{"formula": "antipolar o-Hf0.5Zr0.5O2 (210) film (Pbca, freestanding, 8 cation layers thick)", "case": "indexed on a 10.0 × 5.2 × 5.1 Å cell, Hf and Zr in alternate planes, with 6 H2O taken up on each face per 73 Å² cell", "xc": "r²SCAN+rVV10", "remark": "not checked against measurements; sensitive to the arrangement of H; the k-mesh can miss a band edge", "bulk-referenced EA on the higher-vacuum-level side of the slab [eV]": 1.92, "electron affinity χ of the lower-E_vac face, referenced to the bulk conduction band minimum [eV]": 1.76}
{"formula": "gaseous NiF(iPr-amd)⁺", "case": "cation of: (N,N'-diisopropylacetamidinato)fluoronickel", "xc": "ωB97M-V//ωB97X-D3(BJ)", "remark": "a ground state's spin is unsure", "ground state multiplicity M": 4}
{"formula": "oxidative attack of aqueous H2O2, accompanied by the F⁻ ion, on the Ge–Si bond of the SiGe model cluster GeH(OH)2-SiH3", "case": "3 further explicit waters, etchant at 1 mol/L, its parts already together, multistep oxidation", "xc": "r²SCAN-D4/SMD//B3LYP-D4", "remark": "this method missed its lab check; no saddle was found, so a constrained structure stands in for it", "Gibbs energy at 25 °C of the second transition state, where the germanium–silicon bond breaks, referenced to infinitely separated reactants [kJ mol⁻¹]": 33.1, "Gibbs free energy of TS3 (Si–O bond formation with H transfer) relative to the separated reactants at 25 °C [kJ mol⁻¹]": 27.2, "G_rel of TS4 (Si-F scission, H transfer, T = 25 °C, isolated reactants as zero) [kJ mol⁻¹]": 40.1}
{"formula": "bixbyite Y2O3", "case": "V(O)–V(Y) center, charge 0, spin 1/2, on the Y site with 6 O at a mean 2.28 Å, about C1 symmetry, nucleus: Y with 6 O at 2.19 to 2.32 Å, 2.28 Å from the atom with the most spin", "xc": "HSE06 hybrid DFT", "remark": "this charge is never the stable one; the isotropic part lacks core polarization", "isotropic hyperfine constant a of yttrium-89 [MHz]": 7.58, "anisotropic ⁸⁹Y hyperfine parameter b (A∥ = a + 2b) [MHz]": 0.19}
{"formula": "OsAl", "sg": "Pm-3m", "case": "Ga on Os's site", "xc": "PBEsol on r²SCAN geometries", "remark": "not checked against measurements", "Ga impurity formation energy, referenced to bulk Ga and bulk Os [eV]": 0.36}
{"formula": "reaction HF* → F* + H* on Si-terminated MnP-type RhSi(011) (axes b < a < c) precovered with 17.7 F per nm²", "case": "1.58 nm² cell", "xc": "optB88-vdW//rev-vdW-DF2", "remark": "the same calculation in rev-vdW-DF2 missed its lab check on clean surfaces' barriers; the layer has a lower arrangement that the search missed; the surface itself rearranges; the layer rearranges into a lower form than its reference; may include a further rebuilding of the surface; the clean surface was searched harder than the layer; only an estimate, as no saddle converged; a reactant or product has no intact minimum", "difference in gas-referenced transition-state energy between the covered and clean surfaces (covered − clean) [eV]": 1.09}
{"formula": "trigonal W2C", "sg": "P-31m", "case": "N(i), most stable site, N taken from NH3 with release of H2", "xc": "PBEsol on rescaled r²SCAN geometries", "remark": "not checked against measurements; the lowest interstitial has a host atom off its site, which may take a high barrier to reach; in the undisturbed crystal it would dissolve less, bind to vacancies more strongly and perhaps move faster", "solution energy without ZPE correction [eV]": 1.83, "solution energy including r2SCAN zero-point energy [eV]": 1.42}
{"formula": "reconstructed a-Al2O3 surface with F", "case": "recoil ejection of AlF from the surface, kick along the outward normal to the group AlF as a whole with ligands that it shared with its neighbours, which has 4 Al-O, 1 Al-F and 1 F-Al bonds to the surface and whose Al lies 2.99 Å below the highest atom, 1.11 nm² cell at 0 K, one trajectory after a recoil of 21.05 eV", "xc": "r²SCAN molecular dynamics", "remark": "a learned potential made the glass", "increase in potential energy at t = 55.93 fs [eV]": 13.12, "increase in potential energy at t = 77.75 fs [eV]": 11.96, "increase in potential energy at t = 95.45 fs [eV]": 13.09, "increase in potential energy at t = 113.92 fs [eV]": 13.11}
{"formula": "HF-modified a-InGaZnO4 (1.7 HF per nm² added to the bare surface)", "case": "recoil ejection of F from the surface, kick along the outward normal to the F atom, which has 1 F-Ga bond to the surface and lies 0.36 Å below the highest atom, 1.16 nm² cell at 0 K", "xc": "r²SCAN+rVV10 on r²SCAN geometries", "remark": "not checked against measurements; a learned potential made the glass", "unrelaxed removal energy of neutral F (all atoms fixed) [eV]": 5.68}
{"formula": "In3AlAs4", "sg": "P-43m", "case": "Sc on Al's site, an ordered alloy", "xc": "DD-RSH-CAM", "sole stable charge state [e]": 0.00}
{"formula": "fluorine-terminated bixbyite-type In2O3(111) with a F surface density of 10.1 nm⁻²", "case": "etch step HF(g) → F (on 1 In) + H (on 1 O) (HF splitting its H-F bond, starting over In and O), 1.78 nm² cell", "xc": "ωB97M-V//r²SCAN+rVV10", "remark": "not checked against measurements; the surface has many forms, and lower ones may exist", "adsorption energy before reaction (negative if bound) [eV]": -1.01, "reaction energy with the separated reactants as the zero of energy [eV]": -0.54}
{"formula": "beta-Ga2O3", "case": "Ir(Ga), in its lowest form at each charge", "xc": "HSE06 hybrid DFT", "remark": "not checked against measurements", "relaxation volume for q = +2, EF at the VBM [Å^3]": 3.1, "relaxation volume at charge +2, Fermi level at the bottom of the conduction band [Å^3]": 17.9}
{"formula": "(0001) face of beta-Si3N4 carrying 6.0 NH2 sites and 6.0 NH sites per nm²", "case": "band of the symmetric N-H stretch of NH2 bonded to Hf (2 modes per cell) at the reacting site after the step N-Hf(NH2)(NEtMe)2* + NH3 → N-Hf(NH2)2(NEtMe)* + HNEtMe (earlier: Hf(NEtMe)4 binds at N-H and loses NEtMe as HNEtMe, then NH3 replaces the grafted group's NEtMe with NH2, releasing HNEtMe), 1.5 nm² cell", "xc": "r²SCAN+rVV10", "remark": "such values missed their lab check in r2SCAN+rVV10; the product may have lower forms", "harmonic vibrational frequency (intensity-weighted average) [cm^-1]": 3494, "Morse-estimated fundamental ν01 [cm^-1]": 3335, "harmonic wavenumber with deuterium substituted for hydrogen [cm^-1]": 2527}
{"formula": "Si/Ti-terminated Ti5Si3(0001) with adsorbed Ti(N(CH3)2)3", "xc": "RPBE//rev-vdW-DF2", "remark": "the same calculation in rev-vdW-DF2 missed its lab check; the program warned about an electronic state", "energy of formation from Ti(s), CH4(g), NH3(g) and H2(g) [eV]": 4.61}
{"formula": "single Co adatom on bare rutile TiO2(110)", "xc": "transition-state theory on r²SCAN+rVV10", "remark": "this method missed its lab check on barriers; the adatom is metastable, as it's lower once it enters or rearranges the surface; may depend on the cell and k-mesh; depends on the slab's thickness", "rate constant k_hop(25 °C) per path, second easiest direction [s⁻¹]": 4.5e-10, "rate constant k_hop(100 °C) per path, second easiest direction [s⁻¹]": 1.3e-05, "rate constant k_hop(250 °C) per path, second easiest direction [s⁻¹]": 1.7, "rate constant k_hop(400 °C) per path, second easiest direction [s⁻¹]": 1200}
{"formula": "the aqueous cleavage of the Si-Si bond of SiH(SiH3)2-SiH3 (a cluster model of silicon) by OH⁻", "case": "no further explicit waters, etchant at 1 mol/L, associative path", "xc": "ωB97M-V/SMD//B3LYP-D4", "remark": "this method missed its lab check; with so few waters the separated reactants lie too high, so the etchant seems too reactive", "Gibbs free energy of the product complex relative to the separated reactants at 25 °C [kJ mol⁻¹]": -82.8}
{"formula": "rocksalt MgO", "case": "vanadium substituting for Mg, charge +1, 2 unpaired electrons, no free-carrier scattering, 1e20 defects/cm³", "xc": "PBEsol (partly with r²SCAN force constants) + T-matrix and Boltzmann transport", "remark": "the same calculation in r2SCAN missed its lab check on dopants that give free carriers; the defect's scattering is probably a little low; leaves out scattering by the defect's spin or reorientation; sensitive to a small gap between the defect's levels", "average inverse relaxation time for phonon-defect scattering at 2 THz (force-constant change ΔK only) [ns⁻¹]": 0.054, "average inverse relaxation time for phonon-defect scattering at 3 THz (force-constant change ΔK only) [ns⁻¹]": 0.23, "average inverse relaxation time for phonon-defect scattering at 4 THz (force-constant change ΔK only) [ns⁻¹]": 0.60, "average inverse relaxation time for phonon-defect scattering at 6 THz (force-constant change ΔK only) [ns⁻¹]": 4.0, "average inverse relaxation time for phonon-defect scattering at 8 THz (force-constant change ΔK only) [ns⁻¹]": 28, "average inverse relaxation time for phonon-defect scattering at 12 THz (force-constant change ΔK only) [ns⁻¹]": 92}
{"formula": "SiO2 glass of ordinary density modelled by the bond-switching method", "case": "one HCl molecule, at one cell's lowest site, centred 3.26 Å from the nearest atom of the undisturbed glass, closest contact H to O 2.01 Å", "xc": "r²SCAN on r²SCAN+rVV10 geometries", "remark": "not checked against measurements; the glass is a bond-switching model", "solution energy E_sol (gas-phase reference, negative = bound) [eV]": -0.22}
{"formula": "Ge(100)-(2×1) slab with one OH at the same end of every dimer in a row and one H at the opposite end", "case": "surface O atom (bonded to Ge, and to W of the adsorbate; level with the adsorbate-free surface's top heavy atom) beside the adsorbed product of the step O-H* + WF6 → O-WF5* + HF, coverage 0.78 per nm²", "xc": "r²SCAN on r²SCAN+rVV10 geometries", "remark": "the product may have lower forms", "ground-state Bader charge of O [e]": -1.06}
{"formula": "two-layer ZrSSe on ZrS2 heterostructure in the AbC AcB stacking, with S-Zr-Se sequence from the bottom in the top layer", "case": "sites lettered from the bottom, anions in capitals, strained to a common lattice", "xc": "r²SCAN+rVV10", "remark": "not checked against measurements", "vertical separation between the closest atomic planes of neighboring layers [angstrom]": 3.069, "change in electrostatic potential from the bottom vacuum to the top vacuum [mV]": -29.5, "interlayer shear phonon frequency with the layers treated as rigid [cm^-1]": 15.4, "interlayer breathing mode of rigid layers [cm^-1]": 36.1, "transferred electron density Δn (bottom layer → top layer) [×10¹² cm⁻²]": -0.72}
{"formula": "In2O3 (Ia-3) with Br on 2.08% of the O sites (9.5×10²⁰ cm⁻³)", "case": "periodic array of neutral dopants, at the undoped r2SCAN lattice", "xc": "r2SCAN meta-GGA", "remark": "not checked against measurements", "Δ(EF − E_CBM) on switching on spin-orbit coupling for the pristine host in the rigid-band approximation (RBA) at the same n-type carrier density [eV]": -0.001}
{"formula": "Ti-doped Pbcn Hf0.5Zr0.5O2 (12.5 cat.% Ti)", "case": "clamped to the polar phase's (111) plane at +2% biaxial strain, in its own lowest orientation, one quasi-random Hf14Zr14Ti4O64 cell", "xc": "r²SCAN+rVV10", "remark": "not checked against measurements", "energy relative to the polar o-phase (Pca2_1) film [meV per formula unit]": 22.7}
{"formula": "2×1 reconstructed (001) surface of 3C-SiC covered with H", "case": "reaction SiH2Cl2(g) + H* → SiH2Cl* + HCl(g) (exchange with a surface group; the two bonds swap partners) at a surface Si atom, 1.52 nm² cell", "xc": "r²SCAN+rVV10", "remark": "not checked against measurements", "ΔE‡ (from the adsorbed state) [eV]": 2.61, "relative energy of the transition state (zero = separated reactants) [eV]": 2.30, "Ea,rev (from adsorbed products) [eV]": 1.52, "energetic span of the reaction path, desorption included (largest rise from any state to a later one) [eV]": 2.61}
{"formula": "Ga-Zn-O in the amorphous phase (Ga:Zn at. ratio 1:5)", "case": "O atom (bonded to 1 Ga and 3 Zn; 3.33 Å from the defect) at interstitial H (charge +1; as a hydroxyl; nearest metals Ga at 2.5 Å, Zn at 2.6 Å, Zn at 2.9 Å, Zn at 2.9 Å and Zn at 3.0 Å)", "xc": "LAK on r²SCAN geometries", "remark": "such values missed their lab check; a learned potential made the glass", "¹⁷O NMR quadrupolar coupling parameter C_Q [MHz]": 2.49}